{"formula": "amorphous HfO₂ with 6.7 OH/nm²", "case": "reaction O-H* + LaCp3 → O-La(C5H5)2* + CpH (LaCp3 = tris(cyclopentadienyl)lanthanum), surface cell area 1.19 nm²", "xc": "HSE06-D3(BJ)//r2SCAN+rVV10", "remark": "r2SCAN+rVV10 missed its lab check on barriers; one patch of a glass that a learned potential made", "activation barrier relative to the adsorbed state [eV]": 0.51, "E_TS relative to the separated reactants [eV]": -1.34}
{"formula": "Si₀.₅Ge₀.₅(100)-(2×1):H (1 H per dimer atom)", "case": "reaction Ge-H* + SiH3Cl → Ge-SiH3* + HCl, surface cell area 1.22 nm²", "xc": "rev-vdW-DF2//r2SCAN+rVV10", "remark": "not checked against measurements; one random arrangement of the alloy", "reaction energy to the adsorbed products, relative to the separated reactants [eV]": 0.29, "overall reaction energy, separated reactants to separated products [eV]": 0.43, "by-product desorption energy [eV]": 0.14}
{"formula": "wurtzite CoO(0001) with 5.7 bridging OH per nm² (a model of cobalt's native oxide), carrying the product of Ru(dmbd)(CO)3 → Ru(dmbd)(CO)2* + CO", "case": "reaction Ru(dmbd)(CO)2* + H2 → Ru(dmbd)(CO)(H2)* + CO, 1.40 nm² cell, gas at 10 Pa", "xc": "transition-state theory on HSE06-D3(BJ)//r2SCAN+rVV10", "remark": "not checked against measurements; a higher saddle may lie on the way; a lower path may exist; other bonds change too; the ligand could probably leave far faster unaided; with estimated vibrations", "log10 k_fwd (k_fwd in s⁻¹, adsorbed reactant) at 250 °C": -5.1}
{"formula": "(110)-oriented Mo with a (2×1) superstructure of O in threefold hollows (one O per two surface Mo atoms)", "case": "reaction [C6H5N]H* + Ru(EtCp)2 → [C6H5N]Ru(EtCp)* + EtCpH (Ru(EtCp)2 = bis(ethylcyclopentadienyl)ruthenium) at a full inhibitor layer of aniline (bound by aniline → C6H6N* + ½ H2; 3.9 per nm²), surface cell area 1.82 nm²", "xc": "rev-vdW-DF2//r2SCAN+rVV10", "remark": "not checked against measurements; from a constrained structure, not a true saddle", "E_TS relative to the separated reactants [eV]": 5.35, "activation barrier relative to the adsorbed state [eV]": 5.95}
{"formula": "bare cubic TaN(100), distorted", "case": "reaction Hf(NMe2)4 → C8H23HfN4* + H* (by C-H scission, on the surface's metal atoms; Hf(NMe2)4 = tetrakis(dimethylamido)hafnium) at a full inhibitor layer of bis(dimethylamino)dimethylsilane (bound by SiMe2(NMe2)2 → SiC4H12N* + C2H6N*; 1.3 per nm²), 1.54 nm² cell", "xc": "rev-vdW-DF2//r2SCAN+rVV10", "remark": "not checked against measurements; a product has no bond to the surface, and might desorb; its electronic state is in doubt; the ideal slab's distortion is peculiar to this cell", "reaction energy to the adsorbed products, relative to the separated reactants [eV]": 0.29}
{"formula": "O-precovered Ru(0001) (θ = 0.25 ML, hcp hollows, 2×2 structure)", "case": "tricarbonyl(trimethylenemethane)ruthenium adsorbed on a full inhibitor layer of (dimethylamino)trimethylsilane (bound by SiMe3(NMe2) → SiC3H9* + C2H6N*; 1.1 per nm²), surface cell area 1.76 nm²", "xc": "transition-state theory on r2SCAN+rVV10", "remark": "not checked against measurements; the inhibitors move aside, over an unknown barrier; with estimated vibrations", "E_a(molecular desorption, 250 °C) in the Arrhenius rate law [eV]": 2.21, "log10 of the attempt frequency for molecular desorption in s⁻¹ at 250 °C": 20.7, "log10 of the molecular desorption rate constant in s⁻¹ at 150 °C": -5.7, "log10 of the molecular desorption rate constant in s⁻¹ at 250 °C": -0.6, "log10 of the molecular desorption rate constant in s⁻¹ at 350 °C": 2.8}
{"formula": "bare TiN(100) slab", "case": "reaction RuCpEt(CO)2 → C9H9O2Ru* + H* (by C-H scission, with the H going to the surface's N; RuCpEt(CO)2 = dicarbonyl(cyclopentadienyl)(ethyl)ruthenium), surface cell area 1.16 nm²", "xc": "r2SCAN+rVV10", "Bader charge on the reacting Ti atom in the transition state [e]": 1.86, "Bader charge on the reacting N atom in the transition state [e]": -1.74, "Bader charge on the reacting C atom in the transition state [e]": -0.42, "Bader charge on the reacting H atom in the transition state [e]": 0.34}
{"formula": "amorphous SiO₂ with 4.1 OH/nm²", "case": "reaction O-H* + HfCp(NMe2)3 → O-Hf(C5H5)(NMe2)2* + HNMe2 (HfCp(NMe2)3 = (cyclopentadienyl)tris(dimethylamido)hafnium) at a full inhibitor layer of CF3COOH (bound by CF3COOH + OH* → C2O2F3* + H2O; 3.4 per nm²), less one molecule per cell,, in-plane cell area 1.45 nm², pressure of the gas 10 Pa", "xc": "transition-state theory on HSE06-D3(BJ)//r2SCAN+rVV10", "remark": "not checked against measurements; one patch of a glass that a learned potential made; the slab has a lower form; with estimated vibrations", "Arrhenius activation energy at 250 °C, relative to the adsorbed state [eV]": 0.08, "log10 k_fwd (k_fwd in s⁻¹, adsorbed reactant) at 250 °C": 10.9, "log10 k_r (reverse reaction, k_r in s⁻¹) at 250 °C": 12.1, "log10 of the reaction probability at 250 °C": -1.9}
{"formula": "(110)-oriented W with a (2×1) superstructure of O in threefold hollows (one O per two surface W atoms)", "case": "reaction HfCl4 → HfCl3* + Cl* at a full inhibitor layer of (dimethylamino)trimethylsilane (bound by SiMe3(NMe2) → SiC3H9* + C2H6N*; 1.2 per nm²), in-plane cell area 1.70 nm², pressure of the gas 10 Pa", "xc": "transition-state theory on rev-vdW-DF2//r2SCAN+rVV10", "remark": "not checked against measurements; a higher saddle may lie on the way; no saddle was found; the product can fall back, so it assumes a further step that takes 1 s; the products lie above the transition state; with estimated vibrations", "log10(net TOF / s⁻¹) at 150 °C, without competing reactions": -2.8, "log10(net TOF / s⁻¹) at 250 °C, without competing reactions": -3.1, "log10(net TOF / s⁻¹) at 350 °C, without competing reactions": -4.7}
{"formula": "β-Si3N4(0001) with 6.0 OH and 6.0 NH per nm², carrying the product of O-H* + RuCp2 → O-Ru(C5H5)* + CpH", "case": "reaction Ru(C5H5)* + H2 → RuH(C5H5)* + H* (with that H on an atom that held the fragment), in-plane cell area 1.50 nm², pressure of the gas 10 Pa", "xc": "transition-state theory on rev-vdW-DF2//r2SCAN+rVV10", "remark": "not checked against measurements; a higher saddle may lie on the way; an unconfirmed saddle; from a constrained structure, not a true saddle; the slab has a lower form", "Arrhenius activation energy at 250 °C, relative to the adsorbed state [eV]": 0.99, "log10 k_fwd (k_fwd in s⁻¹, adsorbed reactant) at 250 °C": 3.1, "log10 k_r (reverse reaction, k_r in s⁻¹) at 250 °C": 8.9, "log10 of the forward turnover frequency in s⁻¹ at 250 °C, neglecting the reverse reaction": -3.1}
{"formula": "amorphous Al₂O₃ with 7.2 OH/nm²", "case": "reaction C8H11O3Si* + H2 → C8H12O3Si + H* at a full inhibitor layer of trimethoxy(phenyl)silane (bound by SiPh(OMe)3 + H* → SiC8H11O2* + CH4O; 1.8 per nm²), in-plane cell area 1.11 nm², pressure of the gas 10 Pa", "xc": "transition-state theory on rev-vdW-DF2//r2SCAN+rVV10", "remark": "r2SCAN+rVV10 missed its lab check on layers' densities and losses; crowded by its periodic images; one patch of a glass that a learned potential made; the slab has a lower form; with estimated vibrations", "Arrhenius activation energy at 250 °C, relative to the adsorbed state [eV]": 1.76, "log10 k_fwd (k_fwd in s⁻¹, adsorbed reactant) at 250 °C": -6.4, "log10 of the reaction probability at 250 °C": -23.4}
{"formula": "bare TiC(100)", "case": "reaction HfCp(NMe2)3 → C11H22HfN3* + H* (by C-H scission; HfCp(NMe2)3 = (cyclopentadienyl)tris(dimethylamido)hafnium), 1.21 nm² cell, gas at 10 Pa", "xc": "transition-state theory on r2SCAN+rVV10", "remark": "this method missed its lab check on sticking probabilities; the product can fall back, so it assumes a further step that takes 1 s; with estimated vibrations", "log10(net TOF / s⁻¹) at 150 °C, without competing reactions": -7.2, "log10(net TOF / s⁻¹) at 250 °C, without competing reactions": -9.6, "log10(net TOF / s⁻¹) at 350 °C, without competing reactions": -11.2, "log10(net TOF / s⁻¹) at 450 °C, without competing reactions": -12.4}
{"formula": "bare Cu(111)", "case": "reaction [C4H10Si]H* + Ru(EtCp)2 → [C4H10Si]Ru(EtCp)* + EtCpH (Ru(EtCp)2 = bis(ethylcyclopentadienyl)ruthenium) at a full inhibitor layer of butylsilane (bound by SiH3(nBu) → SiC4H11* + ½ H2; 6.1 per nm²), less one molecule per cell,, 1.48 nm² cell", "xc": "r2SCAN+rVV10", "remark": "not checked against measurements; from a constrained structure, not a true saddle; its electronic state is in doubt", "E_TS relative to the separated reactants [eV]": 5.39, "activation barrier relative to the adsorbed state [eV]": 6.23}
{"formula": "disordered RuO₂ layer on Ru(0001), with 3.8 OH per nm² (a model of ruthenium's native oxide)", "case": "reaction C2H3O2* + H2O → AcOH + OH* at a full inhibitor layer of acetic acid (bound by AcOH + OH* → C2H3O2* + H2O; 3.8 per nm²), in-plane cell area 1.57 nm², pressure of the gas 10 Pa", "xc": "transition-state theory on r2SCAN+rVV10", "remark": "this method missed its lab check on layers' densities and losses; its electronic state is in doubt; one patch of a glass that a learned potential made; other bonds change too; with estimated vibrations", "Arrhenius activation energy at 250 °C, relative to the adsorbed state [eV]": 1.63, "log10 of the attempt frequency for reaction from the adsorbed state in s⁻¹ at 250 °C": 16.0, "log10 k_fwd (k_fwd in s⁻¹, adsorbed reactant) at 250 °C": 0.3, "log10 of the reaction probability at 250 °C": -7.9}
{"formula": "hexagonal La₂O₃(0001) surface with a hydroxyl density of 10.0 OH/nm²", "case": "reaction O-H* + Hf(NMe2)4 → O-Hf(NMe2)3* + HNMe2 (Hf(NMe2)4 = tetrakis(dimethylamido)hafnium), surface cell area 1.20 nm²", "xc": "optB88-vdW//r2SCAN+rVV10", "remark": "r2SCAN+rVV10 missed its lab check on barriers; a lower path may exist; includes a rearrangement of the surface; other bonds change too; the slab has a lower form; the surface has many forms, and lower ones may exist", "activation barrier relative to the adsorbed state [eV]": 0.22}